Crystal  Space group  Theory  Remark  Calculated Eg [eV]
GeLi2O4Sr  P3121, no. 152  r2SCAN  -  4.7
Nb2PtRuSn2  I-42d, no. 122  HSE06  -  1.1
Sr2Ag4Zn5  Fmmm  r2SCAN  -  0.0
Y6Al2CO  Fm-3m  r2SCAN  -  0.0
K3La2S6Sm  C2/m, no. 12  r2SCAN+rVV10  4f levels left out  2.8
AgI4V  C2/m, no. 12  HSE06  -  0.1
AgBr6NaZn2  C2/c, no. 15  HSE06  -  3.5
O6Ti2Zr  Cm, no. 8  GW (G₀W₀@r2SCAN)  -  5.0
ClHLu  R-3m, no. 166  HSE06  -  0.0
Ag2RhZn5  I4/mmm, no. 139  r2SCAN  -  0.0
B2Fe5P  I4/mcm, no. 140  r2SCAN  -  0.0
Cl4GdK  P-1, no. 2  HSE06  -  5.8
RbIr(PO4)2  R-3  r2SCAN  -  0.0
C2CeKO6  C2/c, no. 15  HSE06  -  4.4
Cr5KS8  C2/m, no. 12  HSE06  -  1.9
AgCd2TeO6  P1  r2SCAN  -  0.7